Compound & Space group & System & Functional & Remark & Result \\
\hline
interstitial oxygen close to the interface of SiO₂ with the (001) face of silicon (model 3) & - & 6.7 Å into the Si from interface 2, bonded to 2 Si at charge 0 & HISS & one site in one model; shallow levels aren't counted & stable charge across the gap of Si 0.00 e \\
1T-SnS₂ monolayer, free-standing, with adjacent upper-face and lower-face S vacancies at minimum separation and one Pb atom & - & - & r2SCAN+rVV10 & not checked against measurements; a trap on the path costs more to leave & barrier to pass through the sheet from where it lands 1.49 eV \\
bare (010) β-Ga₂O₃ & - & surface Ga atom (bonded to 4 O; level with the adsorbate-free surface's top heavy atom; one of 2 alike) beside intact adsorbed HCOOH, at a coverage of 0.73/nm² & r2SCAN+rVV10 & the surface is metastable, as it has a lower form; at best metastable, as a reacted form is lower; a bond of the surface opens & shortest bond length Ga-O 1.76 Å; longest bond length Ga-O 1.94 Å \\
reaction SiH3CH3* → CH3* + SiH3* on Si-terminated PtSi(011) (axes b < a < c) precovered with 3.8 CH2CHCH2 per nm² & - & surface cell area 1.58 nm² & rev-vdW-DF2 & this method missed its lab check on clean surfaces' barriers; the barrier may be too high, as the path starts above the reactants' lowest state & activation barrier from the adsorbed reactant 2.26 eV; reverse activation barrier from the separately adsorbed products 2.76 eV; energy of the transition state relative to the gas-phase reactant 1.90 eV; energy of the transition state less that on the clean surface, both relative to the gas 0.97 eV \\
c-Si & - & nearest-neighbor Te_Si–Ge_Si pair, charge +1, spin 1/2, about C3v symmetry, nucleus: Si with 3 Si at 2.33 to 2.34 Å and 1 Te at 2.64 Å, 4.39 Å from the atom with the most spin, mean of 3 alike & PBEsol on HSE06 geometries & probably depends on the cell's size; sensitive to the k-mesh; the isotropic part lacks core polarization & isotropic ²⁹Si hyperfine coupling a -6.67 MHz; axial ²⁹Si hyperfine coupling b (A∥ = a + 2b) -7.33 MHz \\
tetragonal BaTiO₃ & #99 & Liᵢ & DFT-r2SCAN & the perfect host is probably unstable at 0 K & Bader charge of the Li atom (defect charge +1) 0.87 e \\
adlayer of vtms on Al/Cu-terminated θ-CuAl2(101) & - & 1.41 nm² cell, vtms: vinyltrimethylsilane, SiC5H12 & optB88-vdW//rev-vdW-DF2 & not checked against measurements; a forced packing, past saturation & mean adsorption energy per adsorbate (negative if bound) (3.6 per nm²) -0.57 eV \\
the aqueous cleavage of the Ge-Si bond of Ge(SiH3)(OH)2-SiH3 (a cluster model of SiGe) by HF with acetic acid & - & 3 further explicit waters, etchant at 1 mol/L, its parts already together, associative path & PBE0-D3(BJ)/SMD//B3LYP-D4 & this method missed its lab check & Gibbs energy of the reactant complex relative to the separated reactants (25 °C) 10.1 kJ/mol \\
bare amorphous Al2O3 & - & S atom (in C2H5S; bonded to C, and to Al of the surface) of reacted EtSH (split into C2H5S (on Al) and H (on O)), coverage 0.90 per nm² & r2SCAN ΔSCF on r2SCAN+rVV10 geometries & not checked against measurements; one small patch, and a learned potential made the glass; other products may be lower & core-level S 2p3/2 binding-energy shift (relative to S bonded to H and C in gaseous EtSH) -2.19 eV; initial-state part of the S 2p3/2 shift (relative to S bonded to H and C in gaseous EtSH) -0.82 eV; final-state (screening) part of the S 2p3/2 shift (relative to S bonded to H and C in gaseous EtSH) -1.37 eV \\
reaction Ni(iPr-amd)2* → Ni(iPr-amd)* + iPr-amd* on Ni/Si-terminated NiSi(111) precovered with 2.6 Si per nm² & - & 1.54 nm² cell, iPr-amd: N,N'-diisopropylacetamidinate & optB88-vdW//rev-vdW-DF2 & the same calculation in rev-vdW-DF2 missed its lab check on clean surfaces' barriers; the path may rise further; only an estimate, as no saddle converged & energy of the transition state relative to the gas-phase reactant -2.02 eV \\
zinc blende GaAs & - & nearest-neighbor N_As–Ga_As pair, charge +1, spin 1/2, about C1 symmetry, nucleus: As with 4 Ga at 2.45 to 2.47 Å, 3.83 Å from the atom with the most spin & DFT-HSE06 & the isotropic part lacks core polarization; in a test radical the isotropic part was over 25% off the all-electron value & principal ⁷⁵As hyperfine value (smallest in size) 9.70 MHz; principal ⁷⁵As hyperfine value (middle in size) 13.3 MHz; principal ⁷⁵As hyperfine value (largest in size) 64.2 MHz \\
(-111) surface of monoclinic ZrO₂, hydroxylated with 4.5 bridging OH per nm² & - & reaction O-H* + Zr(MeCp)2Me(OMe) → O-Zr(MeCp)2Me* + MeOH (first ligand exchange), 1.33 nm² supercell & rev-vdW-DF2//r2SCAN+rVV10 & r2SCAN+rVV10 missed its lab check on barriers; a higher saddle may lie on the way & activation barrier (from the adsorbed state) 0.63 eV; transition-state energy (relative to the separated reactants) -0.81 eV; reverse barrier (from the adsorbed products) 0.18 eV; overall barrier (largest rise from any state to a later one, desorption included) 0.71 eV \\
the gas-phase ligand exchange InH2F + AlH3 → InH3 + AlH2F & - & - & r2SCAN-D4//ωB97X-D3(BJ) & not checked against measurements & reaction enthalpy at 298 K -108.4 kJ/mol \\
amorphous form of ZrF₄ & - & reaction Zr* + 4 F* + 4 Si(CH3)3(OCH3)(g) → Zr vacancy + Zr(OCH3)4(g) + 4 SiF(CH3)3(g) at a top Zr atom (originally bonded to 6 F), 1.39 nm² surface cell & HSE06-D3(BJ)//r2SCAN+rVV10 & r2SCAN+rVV10 missed its lab check on which materials etch; one site of one small amorphous model & overall reaction energy per atom removed 2.44 eV \\
an O vacancy near the interface of amorphous HfO2 on monolayer WS2 & - & 1.6 Å into the amorphous HfO2 from interface 2, at a site bonded to 3 Hf, Fermi level at the VBM of monolayer WS2, against O2 molecules & r2SCAN+rVV10 & one site in one model; the defect moves or rebonds away from this site; not converged with the cell's size; a lower structure may be missing; not checked against measurements & formation energy (charge +2) 0.45 eV \\
O vacancy with 2 added H atoms near the amorphous Al₂O₃/amorphous SiO₂ interface & - & at a depth of 0.5 Å in amorphous SiO₂ from interface 1 & DFT-r2SCAN & one site in one model; the passivant doesn't stay bonded at the defect; a nearby site is lower; a lower state of another sort isn't counted; not checked against measurements & binding energy (positive if bound) relative to 2 free H atoms (charge +1 before and after) 4.62 eV \\
Pt monomer on Cu(110) & - & - & transition-state theory on PBEsol with r2SCAN+rVV10's prefactor & the same calculation in r2SCAN+rVV10 missed its lab check on barriers; the prefactor is assumed, and may be tenfold off & rate per path of exchange with a surface atom (25 °C) 6.4e+06 s⁻¹; rate per path of exchange with a surface atom (100 °C) 8e+07 s⁻¹; rate per path of exchange with a surface atom (250 °C) 1.4e+09 s⁻¹; rate per path of exchange with a surface atom (400 °C) 7e+09 s⁻¹ \\
bare Pt(111) & - & surface Pt atom (bonded to 9 Pt, and to Si of the adsorbate; 0.1 Å above the adsorbate-free surface's top heavy atom; one of 2 alike) beside reacted SiH2I2 (split into SiH (on Pt), H (on Pt) and 2 × I (on Pt)), coverage 0.94 per nm² & r2SCAN+rVV10 & other products may be lower & shortest bond length Pt-Pt 2.74 Å; longest bond length Pt-Pt 2.91 Å; bond length Pt-Si (to the adsorbate) 2.27 Å \\
Si-Si scission by OH⁻(aq) (Si model cluster: Si(SiH₃)(OH)₂-SiH₃) & - & no extra explicit H2O, [etchant] = 1 M, associative mechanism & DLPNO-CCSD(T)/CBS//B3LYP-D4 plus ωB97M-V/SMD solvation & this method missed its lab check; the change with temperature is unreliable; with so few waters the barrier may be far off & log10 of the Eyring rate per bond in s⁻¹ (80 °C, 1 mol/L of etchant) 3.9 \\
hydroxylated monoclinic HfO2(001), with 7.6 bridging OH per nm², then modified (OH replaced by Cl: 0.9 per nm²) & - & recoil ejection of HfCl from the surface, kick along the outward normal to the group HfCl as a whole with ligands that it shared with its neighbours, which has 5 Hf-O and 1 Cl-Hf bonds to the surface and whose Hf lies 1.80 Å below the highest atom, 1.06 nm² cell at 0 K, one trajectory after a recoil of 18.21 eV, the departing fragment being the kicked atoms with any ligands that hung on them, less any that have broken away & r2SCAN molecular dynamics & may be off, as the trajectory didn't conserve energy well & rise of the departing fragment (at 140.8 fs) 3.51 Å; rise of the departing fragment (at 172.3 fs) 4.00 Å; rise of the departing fragment (at 205.3 fs) 4.51 Å; rise of the departing fragment (at 242.83 fs) 5.01 Å; rise of the departing fragment (at 283.3 fs) 5.52 Å; rise of the departing fragment (at 322.3 fs) 6.00 Å \\
RhSi & #198 & B20 structure, uniaxial tension along [100] & DFT-r2SCAN & - & lowest phonon frequency (over a small supercell's wavevectors without the translations, negative if imaginary, at 5% tensile strain) 2.37 THz \\
amorphous indium gallium zinc oxide with an atomic ratio of In:Ga:Zn = 3:1:1 & - & Zn atom (with a share of the trapped electrons; neighbours O at 1.95 and 2.04 Å; H at 1.68 Å; nearest metal In at 2.57 Å; 1.68 Å from the defect) at an O vacancy holding one H (charge -1; as H on metal; the missing O was bonded to 2 In and 2 Zn; nearest metals Zn at 1.7 Å, Zn at 1.9 Å, In at 2.4 Å, Zn at 2.5 Å and Ga at 3.2 Å) & DFT-r2SCAN & a learned potential made the glass; it may ionize in a larger cell; metals trap two of the electrons, and in HSE06 such forms are almost never as stable as charge +1; includes a lasting rearrangement of the glass & gain of s electrons in the atom's sphere (relative to the same atom without the defect) 0.09 \\
one Sc atom on a perfect, vacancy-free 1T-PtS₂ ML sheet (freestanding) & - & - & r2SCAN+rVV10 & this method missed its lab check; at its deepest site the atom has taken the place of one Pt, which it pushed off & binding energy (at its deepest site, against the free atom, positive if bound) 6.11 eV; energy relative to bulk Sc (at its deepest site) -1.92 eV \\
a-Ga-Zn-O (cation ratio Ga:Zn = 2:1) & - & O atom (bonded to 2 Ga and 1 Zn; 3.39 Å from the defect) at interstitial H (charge -1; as a hydroxyl; nearest metals Ga at 2.4 Å, Zn at 2.4 Å, Zn at 2.5 Å, Ga at 3.0 Å and Ga at 3.4 Å) & DFT-r2SCAN & not checked against measurements; a learned potential made the glass; metals trap two of the electrons; includes a lasting rearrangement of the glass; without the cell's charged background, about 0.2 eV higher per unit of positive charge; with the core hole its sign may differ & initial-state O 1s binding-energy shift (relative to its element's mean in the defect-free film) 0.25 eV; initial-state O 1s binding-energy shift (relative to the same atom without the defect) 0.23 eV \\